Simulation summary

compound, symmetry, system, method, remark, result
sodium–rhenium neutral-atom pair in isolation, -, "lowest-lying state found, central collision (b = 0), energy in the centre-of-mass frame", scalar-relativistic LDA, "not checked against measurements; lacks spin-orbit coupling, which matters here", closest-approach distance at 1 eV 2.053 angstrom; closest-approach distance at 3 eV 1.850 angstrom; closest-approach distance at 10 eV 1.532 angstrom; closest-approach distance at 30 eV 1.267 angstrom; closest-approach distance at 100 eV 0.985 angstrom
amorphous InGaZnO4, -, "Ga atom (bonded to 4 O; 3.19 Å from the defect) at an O vacancy holding one H (charge +1; as H on metal; the missing O was bonded to 1 In, 1 Ga and 1 Zn; nearest metals Ga at 2.0 Å, In at 2.3 Å, Zn at 2.5 Å, Ga at 2.8 Å and Ga at 3.2 Å)", LAK on r²SCAN geometries, such values missed their lab check; a learned potential made the glass, C_Q (e²qQ/h) of ⁷¹Ga -19.6 MHz
reaction CH2CH* → CH2* + CH* on Si/Ti-terminated C54-TiSi2(131) (axes a < b < c), -, -, rev-vdW-DF2, not checked against measurements, Δ_rE for separately adsorbed species -0.07 eV
reaction Rh(acac)(cod)* → Rh(acac)* + cod* on Rh(211) precovered with 11.2 H per nm², -, "1.78 nm² cell, acac: acetylacetonate, cod: 1,5-cyclooctadiene", harmonic transition-state theory on RPBE//rev-vdW-DF2, "a lower path may have been missed; only an estimate, as no saddle converged; may be too fast, as any rise to the separated fragments isn't counted", "log10(s_r) at 300 °C, with s_r the reactive sticking coefficient without blocking by the layer -23.7"
single Au atom on unsupported 1H-phase MoSe2 monolayer with one Mo atom removed, -, transition state for permeation through the layer, r²SCAN+rVV10, -, "atom–sheet distance, measured from the sheet's mid-plane 0.00 angstrom; q_Bader(Au) 0.07 e; Au magnetic moment (Hirshfeld) 0.14 Bohr magnetons; total spin magnetic moment 3 Bohr magnetons; minimum Au–Se distance 2.47 angstrom; minimum Au–Mo distance 2.94 angstrom"
amorphous SiO2 surface with an OH density of 4.1 nm⁻², -, "reaction OH* + MeSO3H → O3SMe* + H2O (surface group's replacement), in-plane supercell area 1.45 nm²", ωB97M-V//r²SCAN+rVV10, not checked against measurements; one patch of a glass that a learned potential made, forward reaction barrier from the adsorbed state 0.94 eV; saddle-point energy relative to the separated reactants -0.19 eV; reverse activation barrier measured from the adsorbed final state 0.73 eV
amorphous Ga-Zn-O with Ga:Zn = 5:1, -, "Ga atom (bonded to 4 O; 2.33 Å from the defect) at interstitial H (charge -1; as a hydroxyl; nearest metals Ga at 2.3 Å, Zn at 2.8 Å, Ga at 3.0 Å, Ga at 3.1 Å and Ga at 3.1 Å)", r²SCAN, "such values missed their lab check; a learned potential made the glass; metals trap two of the electrons, and in HSE06 such forms are almost never as stable as charge +1", C_Q (e²qQ/h) of ⁷¹Ga 16.9 MHz; electric-field-gradient (EFG) asymmetry η 0.60
fluorine-passivated Si(100)-2×1 surface with a single F on every dimer atom, -, "C atom (in C2H6Ga; bonded to 3 H and Ga; one of 2 alike) of reacted GaMe3 (split into C2H6Ga (on Si) and CH3 (on Si)), adsorbate coverage of 0.85 per nm²", HSE06 ΔSCF on r²SCAN+rVV10 geometries, not checked against measurements; other products may be lower, shift in carbon 1s binding energy from that of carbon bonded to 3 H and Ga in trimethylgallium vapour -0.25 eV
gas-phase dissociative electron attachment e⁻ + AsCl2(NEtMe) → AsCl2 + NEtMe⁻, -, -, CCSD(T)//ωB97X-D3(BJ), not checked against measurements, 0 K thermochemical limit for the reaction 2.01 eV
NH3* → NH2* + H* on Mo(110) precovered with 4.5 N(CH3)2/nm², -, slab cell with a surface area of 1.12 nm², rev-vdW-DF2, "not checked against measurements; the layer rearranges into a higher form than its reference, and a lower one may exist", Δ_rE for separately adsorbed species -1.05 eV
LaPdPb, P-62m, r2SCAN structure, LAK, -, Sharvin conductance per unit area through the (0001) plane 0.235 ×10¹⁵ S/m²; Sharvin conductance per unit area through the (10-10) plane 0.130 ×10¹⁵ S/m²; Sharvin conductance per unit area through the (11-20) plane 0.131 ×10¹⁵ S/m²; Sharvin conductance per unit area through the (10-11) plane 0.224 ×10¹⁵ S/m²
monoclinic HfO2, P21/c, "Na on Hf's site, charge -3", r²SCAN, -, Na–O distance to the 2 nearest O neighbors 2.19 angstrom; force constant k of the Na–O stretch (2 nearest O atoms) 2.9 eV/Å²; distance between Na and its 3rd closest O neighbor 2.26 angstrom; Na–O bond-stretching force constant k (3rd closest O atom) 1.8 eV/Å²; distance from Na to each of its 4th through 5th closest O neighbors 2.33 angstrom; Na–O stretching force constant for the 4th to 5th nearest O atoms 0.8 eV/Å²
an adlayer of CH3O on Al-terminated Al3Ta(110), -, 1.4 nm² cell, rev-vdW-DF2, -, "work function of the adsorbate-covered surface at 0.7 per nm² 3.82 eV; adsorbate Bader charge, averaged over the adlayer, at 0.7 adsorbates/nm² -0.97 e; work function of the adsorbate-covered surface at 2.9 per nm² 3.37 eV; adsorbate Bader charge, averaged over the adlayer, at 2.9 adsorbates/nm² -0.96 e; work function of the adsorbate-covered surface at 4.3 per nm² 3.09 eV; adsorbate Bader charge, averaged over the adlayer, at 4.3 adsorbates/nm² -0.96 e"
gas-phase protolysis NiCp2 + HI → NiCpI + CpH, -, -, ωB97X-D3(BJ), -, first reactant's reacting Ni–C bond length 2.19 angstrom; first-reactant Mayer bond order for the Ni–C bond that undergoes reaction 1.87; Hirshfeld partial charge on the Ni atom of the first reactant 0.23 e; second reactant's reacting H–I bond length 1.61 angstrom; H–I Mayer bond order in the second reactant (reacting bond) 0.99
amorphous In-Ga-Zn oxide (In:Ga:Zn = 2:1:1), -, "O atom (bonded to 2 In and 1 Ga; 3.20 Å from the defect) at interstitial H (charge +1; as a hydroxyl; nearest metals In at 2.6 Å, Ga at 2.6 Å, In at 2.6 Å, Ga at 2.6 Å and In at 2.9 Å)", LAK on r²SCAN geometries, such values missed their lab check; a learned potential made the glass; includes a lasting rearrangement of the glass, oxygen-17 quadrupolar coupling C_Q 5.06 MHz
rutile TiO2 with 2 Al for Ti and 1 O vacancy in 16 formula units, -, "lowest arrangement found, (001) film clamped to the lattice of RuO2, space group Fmm2", HSE06 on r²SCAN+rVV10 geometries, not checked against measurements; the rutile cell can't hold a distortion that may lower it, calculated band-gap energy 3.56 eV
an isolated pair of neutral Ni and As atoms, -, "lowest electronic state found, spin-unrestricted", scalar-relativistic r²SCAN, -, N_α − N_β at R = 2 Å 3
formation of InF3(H2O) and In(OH)3(H2O) from HF and In(OH)2(OInF2(H2O))(H2O) in aqueous solution, -, "1 mol dm⁻³ in pure water, undissociated forms, no explicit solvent", ωB97M-V/SMD//B3LYP-D4, checked against only a few measurements; the continuum hydrates HF too weakly, change in Gibbs energy on reaction at 25 °C 7.0 kJ mol⁻¹; change in electronic energy on reaction 27.7 kJ mol⁻¹
pristine Ru(0001), -, "reaction Hf(NMe2)4 → C8H23HfN4* + H* (by C-H scission; Hf(NMe2)4 = tetrakis(dimethylamido)hafnium) at a full inhibitor layer of diethyl sulfide (bound by Et2S → C2H5S* + C2H5*; 2.5 per nm²), less one molecule per cell,, 1.57 nm² supercell, gas pressure 10 Pa", transition-state theory on rev-vdW-DF2//r²SCAN+rVV10, "not checked against measurements; no path to this product was searched; the inhibitors move aside, over an unknown barrier; with estimated vibrations", log10 of the back-reaction rate constant in s⁻¹ at 250 °C 1.8
corundum (Al2O3), -, "N(O)-Ga(Al) complex, charge -1, atom: N with 3 Al at 1.82 to 1.90 Å and 1 Ga at 1.83 Å, part of the defect", PBEsol ΔSCF on r²SCAN geometries, such values missed their lab check, N 1s XPS chemical shift vs. N on the O site (q = -1) 0.37 eV
reaction Ir(MeCp)(chd)(g) + 63/2 N2O(g) → Ir(s) + 12 CO2(g) + 63/2 N2(g) + 15/2 H2O(g), -, "chd: 1,3-cyclohexadiene", ωB97M(2) with measured sublimation enthalpies, the same calculation in ωB97M-V missed its lab check, heat of reaction at 298 K (ΔH) -95.88 eV
(100) HfF4 surface, -, "reaction HfI* + F* + SiI4(g) → HfI2* + SiFI3(g) at a top Hf atom (originally bonded to 6 F), 1.52 nm² slab cell", RPBE//r²SCAN+rVV10, not checked against measurements; a state may be metastable, ligand-uptake reaction energy 0.59 eV
HN(CH3)2 adsorbate on the aluminum-terminated (001) face of θ-CuAl2, -, -, optB88-vdW//rev-vdW-DF2, the same calculation in rev-vdW-DF2 missed its lab check, "adsorption energy E_ads (negative = bound) -1.25 eV; formation energy referenced to gas-phase CH4, NH3 and H2 0.63 eV"
Cl on O's site in amorphous In-Ga oxide (In:Ga = 1:1), -, "at an O site originally bonded to Ga at 2.02 Å, In at 2.09 Å, In at 2.17 Å, In at 2.33 Å", HSE06, "a learned potential made the glass; not checked against measurements; one site in one model; the ion has left its site, so it's more like an interstitial near a neutral vacancy", E_CBM - E(1+/1-) -0.12 eV
SiO2/Si(111), -, O atom (bonded to 2 Si at 1.62 Å with an angle of 130°; 2.8 Å from the defect's centre; 2.4 Å into the amorphous SiO2 from the interface) at an O vacancy (charge 0; 3.8 Å into the amorphous SiO2 from the interface) in a stack, HSE06 ΔSCF, atoms' shifts narrowly missed their lab check; one small model of the interface, O 1s core-level shift relative to the same atom in the defect-free structure 0.10 eV
diamond-cubic Ge, Fd-3m, "Re on Ge's site, charge -1", PBEsol, the host's gap nearly or wholly closes in this functional, force constant k of the Re–Ge stretch (4 nearest Ge atoms) 12.0 eV/Å²
*SiHI2 → *SiHI + *I on TaSi2(10-12) (Si-terminated), -, -, r²SCAN+rVV10//rev-vdW-DF2, not checked against measurements; the surface itself rearranges, Δ_rE for separately adsorbed species -0.91 eV
4H-SiC, P6_3mc, "Zr(Si) defect, 4H structure, k site of the Si sublattice, charge-neutral defect", HSE06, "from a small supercell, whose images affect the defect strongly", Zr–C distance to the 3 nearest C neighbors 2.09 angstrom; force constant k of the Zr–C stretch (3 nearest C atoms) 14.7 eV/Å²; interatomic distance r(Zr–C) to the 4th closest C atom 2.13 angstrom; k_stretch(Zr–C) for the 4th nearest C 12.5 eV/Å²
TaN, P-6m2, "vacancy-mediated migration of cobalt, replacing tantalum, with a tantalum-site vacancy as its partner", r²SCAN, this method missed its lab check, extrinsic diffusion activation energy (fixed vacancy concentration) 2.33 eV
gas-phase reaction HMe-amd → CH3NCCH2 + CH3NH2, -, "HMe-amd: N,N'-dimethylacetamidine", optB88-vdW//PBE0-D3(BJ), not checked against measurements, ΔH_298K of reaction 140.0 kJ mol⁻¹
"amorphous WO3 slab with a surface OH density of 4.1 per nm², modeling the native oxide on tungsten", -, "reaction hexyne → C6H9* + H* (by C-H scission; hexyne = 3-hexyne), 1.46 nm² supercell, gas pressure 10 Pa", transition-state theory on r²SCAN+rVV10, this method missed its lab check on sticking probabilities; a lower path may exist; a spin crossing wasn't calculated; its electronic state is in doubt; one patch of a glass that a learned potential made; with estimated vibrations, log10(A / s⁻¹) for the reaction from the adsorbed state at 250 °C 12.2; base-10 logarithm of the unimolecular rate constant from the adsorbed state in s⁻¹ at 250 °C -5.6
formation of the HfO⁺/I⁻ ion pair in electron collisions with free HfOI molecules, -, -, PBE0-D3(BJ)//ωB97X-D3(BJ), not checked against measurements, 0 K thermochemical limit for the reaction 7.75 eV